DFT results

Si36F8O68 model of FSG (SiOF) containing 7 atom % F, reaction Si-F + HBr → Si-Br + HF of one molecule with one Si-F bond, one site selected for low final-state energy, d(Si–F) = 1.58 Å, attacked Si with 1 F and 3 O neighbors, leaving F with 1 Si; PBE0-D3(BJ) on r2SCAN+rVV10 geometries (remark: the same calculation in r2SCAN+rVV10 missed its lab check on reaction energies; the glass is a bond-switching model); reaction energy (from the free gas and the empty glass, with the by-product removed to the gas, negative if favourable): 0.33 eV
the gas-phase dissociative electron attachment e⁻ + W(NH2)2 → W(NH2)⁻ + NH2; r2SCAN-D4//ωB97X-D3(BJ) (remark: not checked against measurements; a ground state's spin is unsure); thermochemical threshold energy at 0 K: 3.50 eV
In-Zn-O in the amorphous phase (In:Zn at. ratio 1:2), In atom (bonded to 4 O at 2.03 to 2.15 Å), defect-free, melt-quenched sample 2; r2SCAN with semicore states (remark: such values missed their lab check, which had only other elements; a learned potential made the glass); quadrupole coupling C_Q of ¹¹⁵In: 230 MHz
SiI4 on fluorinated m-HfO2(-111), surface F density 18.3 × 10¹⁴ cm⁻², associative (non-dissociative) adsorption at 0.76 nm⁻²; r2SCAN+rVV10 (remark: the surface is metastable, as it has a lower form); net Bader charge on the adsorbate: 0.09 e; vacuum level shift on adsorption: -0.21 eV
FeB-type TiSi in Pnma; RPBE (remark: not checked against measurements); product ρλ of resistivity and mean free path (constant mean free path, along a): 31.9 ×10⁻¹⁶ Ω m²; product ρλ of resistivity and mean free path (constant mean free path, along b): 30.0 ×10⁻¹⁶ Ω m²; product ρλ of resistivity and mean free path (constant mean free path, along c): 31.7 ×10⁻¹⁶ Ω m²; product ρλ of resistivity and mean free path (constant mean free path, averaged over directions): 31.2 ×10⁻¹⁶ Ω m²
the reaction CNHC* → CNC* + H* on Ni(111); harmonic transition-state theory on r2SCAN+rVV10//rev-vdW-DF2 (remark: the same calculation in rev-vdW-DF2 missed its lab check on barriers); log10 of the forward rate constant in s⁻¹ (200 °C): 0.7; log10 of the forward rate constant in s⁻¹ (300 °C): 2.9; log10 of the forward rate constant in s⁻¹ (400 °C): 4.4; log10 of the backward rate constant in s⁻¹ (300 °C, per site at unit coverages): -0.2
h-BN-like Al0.83Sc0.17N with 33.3% Ga substitution on the cation sublattice, layers constrained to be planar, σ = 0, single SQS configuration, Al24Ga16Sc8N48; DFT (PBEsol) (remark: the same calculation in HSE06 missed its lab check); calculated band gap (counting any defect levels): 2.26 eV
quartz (silica) in No. 154, P_Si, net magnetization 0 μB (q = +1), 1 μB (q = 0); DD-r2SCAN (remark: one charge is never the lowest (negative U)); transition level above valence band (+1/0): 8.24 eV; transition level below conduction band (+1/0): 2.34 eV
α-alumina, Ge_Al, charge 0, spin 1/2, about C3 symmetry, nucleus: Al with 6 O at 1.86 to 1.97 Å, 2.75 Å from the atom with the most spin; PBEsol on HSE06 geometries (remark: this charge is never the stable one); quadrupole coupling eQVzz/h of ²⁷Al: 2.24 MHz; net spin on the atom (in its Voronoi cell): -0.001 electrons
pair of neutral Na and Cu atoms in vacuum, lowest-energy state found, classical scattering from the repulsive branch, as a function of c.m. collision energy; scalar-relativistic ωB97M-V (remark: not checked against measurements); momentum-transfer cross section (at 100 eV): 2.73 Å²; momentum-transfer cross section (at 300 eV): 1.59 Å²; momentum-transfer cross section (at 1000 eV): 0.750 Å²; momentum-transfer cross section (at 3000 eV): 0.345 Å²
aqueous-phase scission of the silicon–germanium bond in Si(GeH3)3-GeH3 (a molecular model for SiGe) by the HF2⁻ ion, associative attack at 1 molar etchant, with 3 more water molecules included explicitly; PBE0-D3(BJ)/SMD//B3LYP-D4 (remark: this method missed its lab check; the change with temperature is unreliable; ωB97M-V's barriers for Ge and SiGe are far above those from measured etch rates); log10 of the Eyring rate per bond in s⁻¹ (80 °C, 1 mol/L of etchant): -5.3
the gas-phase dissociative ionization e⁻ + MeCpH → C6H7⁺ (SMILES [CH2]C1=CC=CC1) + H + 2 e⁻, parent molecule: 1-methylcyclopentadiene; PBE0-D3(BJ)//ωB97X-D3(BJ); thermochemical threshold energy at 0 K: 10.27 eV
TMIn adsorbed on the clean Al(111) surface, associative (non-dissociative) adsorption at 0.91 nm⁻²; r2SCAN+rVV10 (remark: this method missed its lab check; at best metastable, as a reacted form is lower in r2SCAN+rVV10); adsorption energy (negative if bound): -0.76 eV
dissociation of adsorbed CH3CCHCCH into adsorbed CH2CCHCCH and H on the Co/Si-terminated CoSi(100) surface; RPBE//rev-vdW-DF2 (remark: not checked against measurements); reaction energy (each species adsorbed separately): 0.65 eV
Ti(NMe2)4 adsorbed on bare Ir(111), associative (non-dissociative) adsorption at 0.98 nm⁻²; vdW-DF2; shortest bond from adsorbate Ti to surface Ir: 2.84 Å
removal of one neutral chlorine atom from WCl3Br2⁺ in vacuum to leave WCl2Br2⁺; ωB97M-V//ωB97X-D3(BJ) (remark: not checked against measurements; far from the other functionals); dissociation energy at 0 K: 2.03 eV